DFT results

Formula	Symmetry	Case	Method	Result
stannite Cu2ZnGeS4	#121	point defect V_Ge⁰, 32-atom simulation cell	GGA-PBEsol	mean outward shift of the defect site's first shell of neighbours -0.143 Å; largest shift of a host atom 0.191 Å
Ga2S2Te	#109	point defect Sn_Ga, 1 of 12 replaced	LDA	net spin moment of the cell 0.995 μB; largest spin moment on one atom 0.391 μB
Ba2PbAs2	#36	-	MACE-MPA-0 (machine-learned potential)	formation energy -0.83 eV/atom
Zr	-	slab model of the (0001) surface, t ≈ 13 Å, outermost Zr atoms replaced with Ti	GGA-PBEsol	magnetic moment 0.32 μB/atom